Relaxed structures from a DFT study of a free-standing (110) film of 10 cation layers cut from rock salt (Fm-3m) ZnO; 2×2 cell, with 5 H2O taken up on each face per 51 Å² cell

They can include metastable forms, forms that only their symmetry keeps from distorting, and reference structures, such as a clean host or a free molecule. Many lattices were held, and may come from another functional. Learned potentials proposed many of the starting structures, and made any amorphous part.

A film (20 H, 50 O and 40 Zn atoms), relaxed in r2SCAN+rVV10:
110
Lattice="6.0236 0 0 0 8.5187 0 0 0 33.3" pbc="T T F"
O 4.285 6.627 6.979
H 3.39 6.912 7.206
H 4.391 5.728 7.38
H 1.917 0.234 7.622
H 1.795 4.419 7.628
H 5.013 8.201 7.735
H 4.682 3.581 7.8
O 4.713 4.362 8.362
O 2.038 8.171 8.378
O 5.088 0.333 8.456
O 1.767 3.936 8.457
H 5.413 6.347 9.008
H 2.485 2.354 9.085
H 2.546 6.603 9.136
H 5.691 1.867 9.165
Zn 3.506 0.145 9.647
Zn 0.23 4.247 9.693
Zn 0.498 8.333 9.681
Zn 3.247 4.313 9.765
O 5.935 6.347 9.827
O 2.945 2.078 9.904
O 5.982 2.241 10.017
O 2.962 6.33 9.971
O 4.46 0.001 11.388
Zn 1.534 2.107 11.393
Zn 4.563 2.161 11.437
O 1.48 4.272 11.372
O 4.477 4.291 11.39
Zn 4.576 6.418 11.409
O 1.443 8.476 11.383
Zn 1.589 6.358 11.475
Zn 0.001 0.01 12.846
Zn 3.02 0.003 12.847
Zn 0.018 4.263 12.846
O 0.043 2.136 12.898
O 3.045 2.128 12.857
Zn 3.025 4.256 12.86
O 0.043 6.389 12.866
O 3.067 6.395 12.912
O 1.556 0.005 14.377
O 4.571 0.008 14.379
Zn 1.542 2.136 14.393
Zn 4.556 2.132 14.4
O 1.554 4.266 14.379
O 4.566 4.257 14.386
Zn 1.546 6.398 14.408
Zn 4.559 6.392 14.398
Zn 0.044 0.009 15.879
Zn 3.056 0.006 15.877
O 0.043 2.135 15.901
O 3.052 2.134 15.884
Zn 0.043 4.262 15.877
Zn 3.055 4.265 15.88
O 0.041 6.394 15.886
O 3.054 6.395 15.901
O 1.546 0.005 17.397
O 4.561 0.006 17.385
Zn 1.55 2.135 17.406
Zn 4.562 2.133 17.406
O 1.549 4.264 17.384
O 4.559 4.264 17.399
Zn 1.55 6.395 17.405
Zn 4.561 6.399 17.406
Zn 0.038 0.006 18.891
Zn 3.052 0.007 18.884
O 0.053 2.133 18.913
O 3.067 2.131 18.9
Zn 0.041 4.26 18.877
Zn 3.054 4.268 18.886
O 0.049 6.392 18.9
O 3.062 6.401 18.904
O 1.542 0.007 20.427
Zn 1.516 2.134 20.439
Zn 4.52 2.126 20.439
O 1.564 4.261 20.374
O 4.564 4.266 20.419
Zn 1.523 6.399 20.425
Zn 4.539 6.393 20.44
O 4.564 8.518 20.389
Zn 0.085 4.292 21.811
Zn 3.058 8.49 21.85
Zn 0.031 0.026 21.892
O 2.956 2.133 21.895
O 5.962 2.175 21.903
Zn 3.075 4.234 21.875
O 2.975 6.359 21.899
O 6.003 6.38 21.914
O 1.457 4.312 23.319
O 4.477 8.411 23.272
O 1.442 0.054 23.378
O 4.433 4.301 23.456
Zn 1.74 6.331 23.519
Zn 1.995 1.991 23.638
Zn 5.012 2.313 23.604
Zn 4.747 6.405 23.593
H 4.181 0.263 24.123
H 1.032 4.049 24.153
H 0.985 8.295 24.198
H 3.912 4.307 24.275
O 3.577 1.799 24.829
O 0.263 6.713 24.828
O 0.525 2.472 24.911
O 3.207 6.274 24.923
H 3.176 7.049 25.493
H 3.501 2.447 25.552
H 0.403 1.882 25.661
H 0.292 6.229 25.657
H 2.874 4.902 25.912
H 1.871 3.718 26.084
O 2.763 4.008 26.321

A film (20 H, 50 O and 40 Zn atoms), relaxed in r2SCAN+rVV10:
110
Lattice="6.0236 0 0 0 8.5187 0 0 0 32.9" pbc="T T F"
O 5.712 6.464 7.007
H 0.558 6.89 7.109
H 5.114 7.223 7.243
H 1.797 4.305 7.439
H 1.663 0.341 7.533
H 5.043 4.609 7.55
H 4.543 0.802 7.69
O 1.587 8.213 8.242
O 4.575 8.506 8.203
O 1.833 3.959 8.334
O 4.899 3.976 8.267
H 5.758 6.366 8.791
H 2.479 6.563 8.85
H 5.607 2.372 8.919
H 2.516 2.42 8.955
Zn 3.396 4.379 9.473
Zn 0.082 0.023 9.575
Zn 3.099 0.042 9.589
Zn 0.32 4.305 9.6
O 2.931 6.352 9.686
O 2.928 2.06 9.768
O 5.956 2.054 9.774
O 5.959 6.377 9.756
Zn 1.516 2.152 11.226
Zn 4.514 2.162 11.21
O 1.442 4.274 11.235
O 4.457 4.287 11.182
Zn 1.533 6.409 11.216
Zn 4.54 6.42 11.228
O 1.476 8.509 11.172
O 4.48 8.509 11.171
Zn 3.009 0.016 12.667
Zn 6.022 0.017 12.663
O 0.01 2.132 12.684
O 3.031 2.136 12.689
Zn 3.002 4.274 12.66
Zn 6.009 4.277 12.679
O 0.015 6.409 12.691
O 3.029 6.403 12.679
O 1.519 0.012 14.19
O 4.53 0.01 14.193
Zn 1.511 2.144 14.202
Zn 4.524 2.14 14.201
O 1.526 4.27 14.199
O 4.536 4.271 14.185
Zn 1.512 6.403 14.2
Zn 4.524 6.405 14.203
Zn 0.008 0.01 15.691
Zn 3.019 0.012 15.692
O 0.005 2.138 15.701
O 3.018 2.139 15.698
Zn 0.009 4.271 15.694
Zn 3.02 4.27 15.692
O 0.008 6.398 15.701
O 3.019 6.398 15.697
O 1.513 0.006 17.202
O 4.525 0.005 17.207
Zn 1.515 2.136 17.209
Zn 4.526 2.136 17.211
O 1.511 4.264 17.207
O 4.524 4.265 17.2
Zn 1.514 6.396 17.211
Zn 4.525 6.395 17.211
Zn 3.018 0 18.703
O 0.018 2.13 18.718
O 3.032 2.131 18.704
Zn 0.006 4.263 18.702
Zn 3.017 4.259 18.701
O 0.012 6.391 18.713
O 3.025 6.388 18.711
Zn 0.007 8.516 18.7
Zn 1.491 2.12 20.223
Zn 4.508 2.122 20.243
O 1.516 4.264 20.221
O 4.538 4.262 20.212
Zn 1.504 6.38 20.24
Zn 4.514 6.382 20.236
O 1.521 8.506 20.211
O 4.535 8.512 20.225
O 2.949 2.119 21.667
O 5.964 2.106 21.72
Zn 3.023 4.24 21.676
Zn 6.022 4.229 21.692
O 2.982 6.402 21.729
O 5.987 6.402 21.733
Zn 0.024 8.492 21.677
Zn 3.039 8.503 21.686
O 1.444 0.014 23.147
O 1.439 4.334 23.129
O 4.436 4.329 23.135
O 4.439 0.038 23.216
Zn 1.829 2.085 23.304
Zn 4.609 6.347 23.314
Zn 1.589 6.366 23.326
Zn 4.904 2.012 23.43
H 4.022 3.971 23.947
H 1.091 4.018 23.984
H 1.248 0.022 24.114
H 3.99 8.347 24.053
O 0.383 2.412 24.637
O 3.341 2.429 24.57
O 0.061 6.398 24.7
O 3.096 6.687 24.659
H 0.029 5.583 25.211
H 0.528 1.778 25.354
H 3.17 6.036 25.364
H 3.303 2.078 25.463
H 0.606 7.68 25.661
H 2.076 8.003 25.785
O 1.21 8.436 25.893

A film (20 H, 50 O and 40 Zn atoms), relaxed in r2SCAN+rVV10:
110
Lattice="6.0236 0 0 0 8.5187 0 0 0 33.4" pbc="T T F"
O 2.641 1.925 7.005
H 3.529 1.755 7.35
H 2.361 2.801 7.354
H 4.873 4.132 7.686
H 4.786 8.288 7.736
H 1.916 0.343 7.824
H 1.716 4.907 7.832
O 1.778 4.133 8.401
O 4.789 0.355 8.499
O 4.828 4.571 8.538
O 1.841 8.226 8.556
H 2.438 2.131 9.14
H 5.505 1.93 9.157
H 5.497 6.15 9.19
H 2.547 6.621 9.193
Zn 3.293 0.08 9.845
Zn 0.301 4.163 9.785
Zn 3.272 4.291 9.767
Zn 0.286 8.445 9.762
O 2.903 2.181 9.991
O 5.947 2.164 9.994
O 2.93 6.317 10.038
O 5.922 6.458 10.016
O 1.442 0.002 11.453
O 4.446 0.038 11.46
Zn 1.526 2.109 11.511
Zn 4.556 2.156 11.509
O 1.417 4.243 11.452
O 4.442 4.255 11.454
Zn 1.506 6.367 11.485
Zn 4.52 6.403 11.486
Zn 2.99 0.001 12.935
Zn 6.009 0.004 12.926
Zn 2.988 4.263 12.918
Zn 5.994 4.271 12.923
O 0.004 6.401 12.948
O 0.016 2.131 12.965
O 3.025 2.136 12.956
O 3.019 6.392 12.951
O 1.517 4.27 14.447
O 1.518 0.006 14.461
O 4.529 0.006 14.453
Zn 1.506 2.142 14.477
Zn 4.517 2.136 14.476
O 4.53 4.266 14.457
Zn 1.504 6.397 14.468
Zn 4.515 6.397 14.469
Zn 0.002 0.009 15.955
Zn 3.014 0.009 15.956
O 3.01 2.139 15.966
O 6.023 2.139 15.97
Zn 0.002 4.27 15.951
Zn 3.013 4.27 15.951
O 3.011 6.397 15.966
O 6.023 6.397 15.965
O 1.503 0.009 17.475
O 4.518 0.01 17.459
Zn 1.507 2.14 17.482
Zn 4.519 2.138 17.481
O 1.505 4.267 17.457
O 4.515 4.267 17.473
Zn 1.506 6.399 17.476
Zn 4.517 6.401 17.478
Zn 3.008 0.01 18.96
Zn 6.018 0.008 18.966
O 0.01 2.135 18.986
O 3.024 2.133 18.978
Zn 3.01 4.271 18.96
Zn 6.021 4.265 18.952
O 0.006 6.394 18.976
O 3.019 6.403 18.975
O 1.523 4.263 20.448
O 1.501 0.008 20.504
O 4.523 -0.001 20.464
Zn 1.475 2.136 20.513
Zn 4.48 2.128 20.514
O 4.524 4.268 20.493
Zn 1.484 6.4 20.498
Zn 4.501 6.395 20.514
Zn 3.037 4.234 21.949
Zn 0.046 4.292 21.887
Zn 3.017 8.489 21.925
Zn 6.015 0.026 21.969
O 2.917 2.133 21.968
O 5.923 2.175 21.977
O 2.937 6.359 21.973
O 5.967 6.379 21.991
O 4.438 8.409 23.343
O 1.421 4.312 23.393
O 1.403 0.054 23.455
O 4.396 4.298 23.532
Zn 1.692 6.334 23.592
Zn 1.967 1.989 23.712
Zn 4.983 2.314 23.684
Zn 4.7 6.403 23.665
H 4.147 0.263 24.196
H 1.002 4.048 24.228
H 3.873 4.304 24.35
H 0.946 8.298 24.275
O 3.547 1.795 24.905
O 0.216 6.713 24.903
O 0.498 2.47 24.986
O 3.161 6.273 24.994
H 3.471 2.442 25.63
H 3.132 7.047 25.566
H 0.377 1.879 25.736
H 0.246 6.227 25.73
H 2.839 4.9 25.986
H 1.842 3.714 26.16
O 2.734 4.005 26.395

A film (20 H, 50 O and 40 Zn atoms), relaxed in r2SCAN+rVV10:
110
Lattice="6.0236 0 0 0 8.5187 0 0 0 32.9" pbc="T T F"
O 2.687 6.317 7.007
H 3.555 5.889 7.112
H 2.087 5.56 7.242
H 4.796 8.476 7.435
H 4.658 3.923 7.535
H 2.018 8.177 7.547
H 1.514 3.463 7.69
O 1.545 4.277 8.202
O 4.583 4.57 8.243
O 1.875 0.292 8.265
O 4.833 0.307 8.328
H 5.482 6.222 8.849
H 2.733 6.419 8.788
H 2.584 1.895 8.918
H 5.514 1.848 8.951
Zn 0.372 8.409 9.471
Zn 0.071 4.222 9.589
Zn 3.075 4.245 9.575
Zn 3.322 8.479 9.594
O 5.931 6.435 9.686
O 2.933 2.212 9.772
O 5.929 2.203 9.765
O 2.933 6.41 9.754
Zn 1.494 2.103 11.209
Zn 4.518 2.114 11.224
O 1.458 4.276 11.167
O 4.477 4.277 11.17
Zn 1.513 6.366 11.224
Zn 4.53 6.378 11.214
O 1.433 8.5 11.182
O 4.442 8.512 11.232
O 0.011 2.134 12.687
O 3.014 2.137 12.682
Zn 3.002 4.253 12.66
Zn 6.012 4.254 12.664
O 0.007 6.384 12.677
O 3.016 6.378 12.689
Zn 2.985 8.51 12.676
Zn 6.002 8.514 12.658
O 4.532 -0.001 14.196
Zn 1.508 2.131 14.199
Zn 4.519 2.127 14.2
O 1.513 4.259 14.188
O 4.527 4.257 14.189
Zn 1.508 6.384 14.2
Zn 4.519 6.387 14.198
O 1.519 8.517 14.184
Zn 0.006 0.001 15.69
Zn 3.019 -0.001 15.692
O 0.004 2.129 15.695
O 3.015 2.129 15.699
Zn 0.006 4.259 15.689
Zn 3.018 4.26 15.689
O 0.006 6.39 15.694
O 3.018 6.39 15.699
O 1.511 0.001 17.202
O 4.523 0.001 17.203
Zn 1.513 2.132 17.209
Zn 4.526 2.131 17.207
O 1.512 4.26 17.199
O 4.523 4.26 17.201
Zn 1.513 6.389 17.208
Zn 4.525 6.391 17.209
Zn 0.004 0.001 18.7
O 0.018 2.132 18.702
O 3.028 2.131 18.715
Zn 0.005 4.259 18.698
Zn 3.017 4.264 18.699
O 0.012 6.389 18.708
O 3.022 6.392 18.71
Zn 3.017 8.517 18.698
Zn 1.491 2.129 20.24
Zn 4.498 2.126 20.222
O 1.522 4.267 20.21
O 4.525 4.27 20.216
Zn 1.5 6.387 20.234
Zn 4.513 6.386 20.237
O 1.519 8.518 20.221
O 4.528 8.512 20.211
O 2.947 2.115 21.716
O 5.956 2.128 21.665
Zn 0.008 4.249 21.674
Zn 3.008 4.236 21.689
O 2.971 6.41 21.731
O 5.99 6.411 21.727
Zn 0.021 8.512 21.684
Zn 3.028 8.5 21.674
O 4.449 0.025 23.144
O 1.42 4.338 23.133
O 4.448 4.347 23.126
O 1.423 0.051 23.211
Zn 4.838 2.094 23.303
Zn 1.592 6.355 23.31
Zn 4.595 6.379 23.323
Zn 1.888 2.026 23.428
H 1.005 3.982 23.946
H 4.1 4.029 23.98
H 0.976 8.356 24.049
H 4.251 0.035 24.11
O 0.324 2.442 24.569
O 3.392 2.426 24.633
O 3.067 6.414 24.697
O 0.08 6.704 24.655
H 3.036 5.599 25.21
H 3.536 1.793 25.351
H 0.154 6.057 25.363
H 0.286 2.093 25.463
H 3.611 7.696 25.66
H 5.081 8.023 25.784
O 4.214 8.453 25.893

A film (20 H, 50 O and 40 Zn atoms), relaxed in r2SCAN+rVV10:
110
Lattice="6.0236 0 0 0 8.5187 0 0 0 33.5" pbc="T T F"
H 5.906 2.255 6.992
O 5.112 2.119 7.513
H 4.854 3.025 7.88
H 1.686 4.032 8.106
H 1.791 8.364 8.09
H 4.889 0.386 8.201
H 4.538 5.091 8.293
O 4.594 4.274 8.799
O 1.819 0.339 8.913
O 1.62 4.574 8.895
O 4.88 8.209 8.878
H 5.672 2.106 9.371
H 2.527 1.887 9.532
H 2.377 6.197 9.525
H 5.565 6.609 9.55
Zn 3.338 8.391 10.103
Zn 0.287 0.068 10.196
Zn 3.117 4.219 10.199
Zn 0.097 4.297 10.176
O 5.933 2.186 10.311
O 2.868 6.423 10.339
O 2.927 2.201 10.366
O 5.918 6.35 10.421
O 1.41 0.027 11.833
O 4.429 0.001 11.795
Zn 4.504 2.11 11.798
Zn 1.508 2.152 11.833
O 1.442 4.273 11.803
O 4.448 4.253 11.788
Zn 1.495 6.409 11.853
Zn 4.51 6.37 11.868
Zn 2.975 0.018 13.271
Zn 5.981 0.012 13.289
O 3.005 2.14 13.308
O 6.007 2.143 13.276
Zn 2.981 4.264 13.279
Zn 5.994 4.26 13.276
O 3.01 6.4 13.298
O 6.02 6.392 13.32
O 1.506 0.011 14.81
O 4.517 0.011 14.8
Zn 1.495 2.14 14.812
Zn 4.506 2.144 14.807
O 1.502 4.268 14.807
O 4.512 4.272 14.803
Zn 1.495 6.4 14.823
Zn 4.508 6.401 14.827
Zn 3.006 0.015 16.303
Zn 6.019 0.014 16.306
O 3.004 2.14 16.318
O 6.015 2.141 16.301
Zn 3.005 4.27 16.304
Zn 6.018 4.271 16.303
O 3.003 6.401 16.312
O 6.016 6.401 16.321
O 1.498 0.011 17.821
O 4.51 0.011 17.813
Zn 1.502 2.142 17.823
Zn 4.514 2.142 17.82
O 1.499 4.269 17.815
O 4.51 4.269 17.815
Zn 1.501 6.4 17.827
Zn 4.513 6.401 17.828
Zn 3.005 0.006 19.311
Zn 6.016 0.008 19.314
O 0.004 2.138 19.313
O 3.014 2.137 19.333
Zn 3.005 4.27 19.313
Zn 6.016 4.266 19.311
O 3.009 6.397 19.324
O 6.022 6.395 19.327
O 1.505 0.001 20.837
Zn 4.481 2.129 20.836
O 1.509 4.268 20.825
O 4.511 4.272 20.832
O 4.514 8.513 20.823
Zn 1.475 2.13 20.856
Zn 1.485 6.39 20.85
Zn 4.499 6.388 20.854
O 2.931 2.112 22.336
O 5.939 2.125 22.276
Zn 2.989 4.234 22.307
Zn 6.018 4.246 22.287
O 2.955 6.408 22.346
O 5.975 6.41 22.345
Zn 0.006 8.511 22.299
Zn 3.014 8.498 22.286
O 1.403 4.334 23.747
O 4.432 4.34 23.741
O 1.405 0.043 23.83
O 4.433 0.021 23.759
Zn 4.816 2.092 23.914
Zn 1.565 6.353 23.925
Zn 4.57 6.373 23.938
Zn 1.876 2.014 24.048
H 0.988 3.974 24.558
H 4.085 4.025 24.598
H 4.235 0.029 24.726
H 0.954 8.354 24.666
O 0.307 2.431 25.179
O 3.377 2.419 25.254
O 3.042 6.403 25.311
O 0.054 6.695 25.273
H 3.011 5.587 25.821
H 3.522 1.784 25.969
H 0.129 6.043 25.977
H 0.266 2.083 26.073
H 3.586 7.686 26.275
H 5.056 8.008 26.401
O 4.19 8.441 26.508

A film (20 H, 50 O and 40 Zn atoms), relaxed in r2SCAN+rVV10:
110
Lattice="6.0236 0 0 0 8.5187 0 0 0 33.5" pbc="T T F"
H 3.126 2.269 6.992
O 3.912 2.128 7.525
H 4.176 3.035 7.889
H 1.323 4.037 8.105
H 1.218 8.361 8.088
H 4.142 0.388 8.203
H 4.498 5.099 8.3
O 4.441 4.28 8.802
O 1.19 0.335 8.912
O 1.39 4.574 8.897
O 4.151 8.208 8.876
H 3.345 2.102 9.368
H 0.477 1.883 9.527
H 0.626 6.192 9.525
H 3.461 6.603 9.548
Zn 5.694 8.388 10.102
Zn 2.72 0.062 10.196
Zn 5.917 4.214 10.201
Zn 2.912 4.292 10.178
O 3.092 2.182 10.311
O 0.135 6.419 10.339
O 0.076 2.195 10.362
O 3.11 6.348 10.42
O 1.592 0.016 11.831
Zn 1.496 2.142 11.83
Zn 4.523 2.102 11.796
O 4.576 4.243 11.786
O 1.558 4.263 11.801
O 4.597 8.511 11.793
Zn 1.509 6.399 11.851
Zn 4.52 6.362 11.866
Zn 0.027 0.002 13.27
O 3.019 2.127 13.276
O 6.021 2.125 13.303
Zn 0.019 4.246 13.278
Zn 3.03 4.243 13.274
O 3.007 6.376 13.317
O 6.017 6.384 13.296
Zn 3.045 8.512 13.285
Zn 1.51 2.115 14.809
Zn 4.522 2.119 14.805
O 1.502 4.246 14.805
O 4.514 4.25 14.801
Zn 1.51 6.375 14.821
Zn 4.521 6.376 14.825
O 1.498 8.508 14.807
O 4.51 8.508 14.798
O 3.012 2.115 16.305
O 6.023 2.115 16.309
Zn 0.003 4.241 16.301
Zn 3.014 4.243 16.301
O 0.003 6.376 16.31
O 3.014 6.376 16.318
Zn 0.002 8.506 16.301
Zn 3.013 8.504 16.303
Zn 1.511 2.113 17.821
Zn 4.524 2.113 17.818
O 1.513 4.243 17.813
O 4.523 4.244 17.813
Zn 1.511 6.371 17.825
Zn 4.523 6.372 17.826
O 1.513 8.505 17.819
O 4.525 8.504 17.81
O 0.021 2.116 19.315
O 3.032 2.115 19.327
Zn 0.005 4.241 19.309
Zn 3.018 4.244 19.31
O 0.015 6.373 19.322
O 3.025 6.375 19.325
Zn 0.006 8.502 19.311
Zn 3.019 8.5 19.309
Zn 4.508 2.111 20.834
O 1.529 4.252 20.823
O 4.532 4.256 20.83
Zn 1.506 6.372 20.848
O 1.528 8.503 20.835
O 4.537 8.497 20.82
Zn 1.501 2.113 20.853
Zn 4.519 6.371 20.851
O 2.959 2.102 22.332
O 5.967 2.115 22.276
Zn 0.018 4.237 22.285
Zn 3.014 4.226 22.304
O 2.981 6.399 22.344
O 6 6.399 22.339
Zn 0.035 8.499 22.296
Zn 3.043 8.489 22.284
O 1.432 4.332 23.744
O 4.46 4.336 23.738
O 1.436 0.038 23.826
O 4.464 0.014 23.756
Zn 4.849 2.086 23.912
Zn 1.607 6.348 23.926
Zn 4.61 6.367 23.936
Zn 1.905 2.009 24.045
H 1.02 3.97 24.556
H 4.114 4.019 24.594
H 4.269 0.024 24.723
H 0.987 8.346 24.664
O 0.339 2.431 25.178
O 3.408 2.416 25.249
O 3.083 6.405 25.312
O 0.095 6.693 25.27
H 3.053 5.592 25.826
H 3.555 1.784 25.967
H 0.17 6.046 25.978
H 0.299 2.086 26.073
H 3.631 7.69 26.276
H 5.102 8.013 26.397
O 4.236 8.445 26.508
